Crystal  Space group  Case  Method  Average volume per atom [A^3/atom]
Sn2TiHfC4  P3m1  -  r2SCAN+D3(BJ)  15.2
Cd2PdY3  P4/mmm  -  r2SCAN  24.4
SnCdCu2SSe3  Cm  -  PBEsol  23.1
AuAgIr2Lu4C2  I4/mmm  -  MACE-MPA-0 (machine-learned potential)  18.2
YCd2PO6  R-3  -  r2SCAN  11.2
HfSi2GeSe8  Cmm2  -  MACE-MPA-0 (machine-learned potential)  23.6
MgScTiCSn  Pmmm  +2.25% uniaxial strain parallel to [010]  PBEsol  16.7
antimony mononitride  C2/m  -  SCAN+rVV10  30.5
AgPF4  P4/mmm  -  r2SCAN  12.4
MgRbAs3O6  R3  -  r2SCAN+D3(BJ)-ATM  18.0
In2Al5P3Bi4  R3m  -  r2SCAN50  27.3
Cd5MgSe4Te2  P3m1  -  HSE06  30.6